{"formula": "HfSi", "sg": "Pm-3m", "xc": "MACE-MPA-0 (machine-learned potential)", "energy relative to the Pnma structure [meV/atom]": 521.3}
{"formula": "dicalcium silicate", "sg": "P6₃mc", "xc": "DFT (LDA)", "remark": "doubtful: it includes the strain energy of another functional's geometry", "energy relative to the Pnma structure [meV/atom]": 245.1}
{"formula": "cobalt monophosphide", "sg": "P-6m2", "xc": "LAK", "remark": "doubtful: it includes the strain energy of another functional's geometry", "energy relative to the Pnma structure [meV/atom]": 264.5}
{"formula": "CsPbI3", "sg": "I4/mcm", "xc": "DFT-PBEsol", "energy relative to the Pnma structure [meV/atom]": 23.59}